DFT results

formula & symmetry & method & e-ph coupling parameter λ from the r²SCAN meta-GGA \\
\hline
Sc6O5N & P-3m1, No. 164 & linear response in r²SCAN & 1.07 \\
Ra4Hg2SnBi & P4/mmm, No. 123 & linear response in r²SCAN & 0.46 \\
HfB & Cmcm & linear response in r²SCAN & 0.36 \\
Mo3C2 & C2/m, No. 12 & linear response in r²SCAN & 1.35 \\
Cu2Te2Se & P-1, No. 2 & linear response in r²SCAN & 0.40 \\
Tm3Os & Pnma, No. 62 & linear response in r²SCAN & 0.41 \\
SrAlSn & P6_3mc, No. 186 & linear response in r²SCAN & 0.67 \\
Mo2TcGe & P4_2/mmc, No. 131 & linear response in r²SCAN & 0.59 \\
Zr2Nb5In & P4/mmm, No. 123 & linear response in r²SCAN & 1.19 \\
RuBe4Al & F-43m, No. 216 & linear response in r²SCAN & 0.39 \\
Ho4Sb3 & I4/mmm, No. 139 & linear response in r²SCAN & 0.41 \\
HfNb11In2Sb2 & Fmm2 & linear response in r²SCAN & 1.81 \\
SrCuAl3 & I4mm & linear response in r²SCAN & 0.31 \\
Tc4GeSi & P4/mmm, No. 123 & linear response in r²SCAN & 0.47 \\
CaNiCuP2 & I-4m2, No. 119 & linear response in r²SCAN & 0.21 \\
Zr2Nb2In & P4/nmm, No. 129 & linear response in r²SCAN & 1.13 \\